With DFT-HSE06, we obtain for Mg on Hf's site next to interstitial Cu in monoclinic HfO2 (space group P21/c) (charge 0, spin 1/2, about C1 symmetry, nucleus: O with 1 Cu at 1.90 Å, 2 Hf at 2.08 to 2.16 Å and 1 Mg at 2.27 Å, 1.9 Å from the atom with the most spin) a principal ¹⁷O hyperfine value (smallest in size) of -18.8 MHz, a principal ¹⁷O hyperfine value (middle in size) of -18.9 MHz, a principal ¹⁷O hyperfine value (largest in size) of -67.1 MHz and a core-polarization part of the isotropic ¹⁷O hyperfine coupling of 12.7 MHz.